formula; space group; case; theory; remark; result
Ti5NbRh2; P-4m2; -; r²SCAN; -; "mass density 7.033 g cm⁻³; average nearest-neighbour interatomic distance 2.575 angstrom; unit cell dimension a 5.074 angstrom; unit-cell parameter c 4.934 angstrom; mean distance between the titanium site and the 14 closest atoms 2.921 angstrom"
Nb6RhAu; #200; -; HSE06; doubtful: it includes the strain energy of another functional's geometry; ΔHf -0.3 eV per atom
CaPt2BP; #107; on the lattice of CaCo2BP; r²SCAN; -; "average nearest-neighbour interatomic distance 2.256 angstrom; mean distance between the platinum site and the 4 closest atoms 2.383 angstrom"
TiMoIr3Co3; #115; -; PBEsol; -; "DOS near EF (about ±0.2 eV) 0.676 states/eV per atom; G_VRH 170.9 GPa; VRH-averaged elastic modulus E 430.6 GPa; elastic stiffness c11 473.1 GPa; elastic stiffness c12 218.2 GPa; elastic stiffness c13 210.1 GPa"